Co impurity at the hcp Ru (20-21)[1-210] symmetric tilt GB (solute in place of Ru, solute density per area 4.18 nm⁻²) was studied in r2SCAN, where its d_min(Co-Ru) equals 2.32 Å, its minimum Co-Co distance equals 2.70 Å, its Co solute Bader net charge equals 0.17 e and its dilation normal to the GB plane relative to the clean GB equals -0.08 Å. Within r2SCAN, Co substituting for Al at the Σ3 (112)[1-10] symmetric tilt grain boundary in CsCl-type RuAl (1.15 solute atoms per nm²) is found to have a d_min(Co-Ru) of 2.48 Å, a d_min(Co-Al) of 2.99 Å, a Co solute Bader net charge of 0.23 e and a dilation normal to the GB plane relative to the clean GB of 0.00 Å.